{"formula": "calcite-type scandium borate", "xc": "DFT-r2SCAN", "D_calc [g/cm³]": 3.44, "formation energy ΔEcp relative to the most competing phases [meV/atom]": -18, "cohesive energy Ec [eV/atom]": 7.02, "measured": "density = 3.47 g/cm³ (calcite, X-ray)"}
{"formula": "tetragonal Ruddlesden-Popper Sr3Hf2O7", "sg": "I4/mmm", "xc": "DFT-r2SCAN", "D_calc [g/cm³]": 6.89, "formation energy ΔEcp relative to the most competing phases [meV/atom]": 27, "cohesive energy Ec [eV/atom]": 6.68}
{"formula": "Sr3Ga3N5", "sg": "P-1, #2", "xc": "DFT-r2SCAN", "D_calc [g/cm³]": 5.32, "formation energy ΔEcp relative to the most competing phases [meV/atom]": -2, "cohesive energy Ec [eV/atom]": 4.19, "measured": "density = 5.322 g/cm³ (triclinic, X-ray density)"}
{"formula": "AgCdF3", "sg": "R3c, #161", "xc": "DFT-r2SCAN", "D_calc [g/cm³]": 6.14, "formation energy ΔEcp relative to the most competing phases [meV/atom]": 45, "cohesive energy Ec [eV/atom]": 3.23}
{"formula": "Cs4Ni3F10", "sg": "Cmce", "xc": "r2SCAN+U", "D_calc [g/cm³]": 4.89, "formation energy ΔEcp relative to the most competing phases [meV/atom]": -3}
{"formula": "PbSb2O6-type CaSb2O6", "sg": "P-31m", "xc": "DFT-r2SCAN", "D_calc [g/cm³]": 5.23, "formation energy ΔEcp relative to the most competing phases [meV/atom]": -78, "cohesive energy Ec [eV/atom]": 4.76}
{"formula": "BaHBr", "sg": "P4/nmm", "xc": "DFT-r2SCAN", "D_calc [g/cm³]": 4.73, "formation energy ΔEcp relative to the most competing phases [meV/atom]": -47, "cohesive energy Ec [eV/atom]": 3.57, "measured": "density = 4.69 g/cm³ (PbFCl type)"}
{"formula": "double perovskite strontium magnesium tungstate", "sg": "I4/m, #87", "xc": "DFT-r2SCAN", "D_calc [g/cm³]": 6.44, "formation energy ΔEcp relative to the most competing phases [meV/atom]": -48, "cohesive energy Ec [eV/atom]": 6.05}
{"formula": "CoNiGa2", "sg": "Fm-3m", "xc": "DFT-r2SCAN", "D_calc [g/cm³]": 8.94, "formation energy ΔEcp relative to the most competing phases [meV/atom]": 33, "cohesive energy Ec [eV/atom]": 4.05, "electronic density of states at the Fermi level N(EF) [per eV per atom]": 0.23}
{"formula": "LaBiO3", "sg": "R3c", "xc": "DFT-r2SCAN", "D_calc [g/cm³]": 7.68, "formation energy ΔEcp relative to the most competing phases [meV/atom]": 83, "cohesive energy Ec [eV/atom]": 5.40}
{"formula": "Ti2VO5", "sg": "C2/c, #15", "xc": "r2SCAN+U", "D_calc [g/cm³]": 4.40, "formation energy ΔEcp relative to the most competing phases [meV/atom]": 11}
{"formula": "spinel Co3Se4", "sg": "Fd-3m", "xc": "r2SCAN+rVV10", "D_calc [g/cm³]": 6.68, "formation energy ΔEcp relative to the most competing phases [meV/atom]": -21, "cohesive energy Ec [eV/atom]": 4.03, "measured": "density = 6.17 g/cm³ (bornhardtite)"}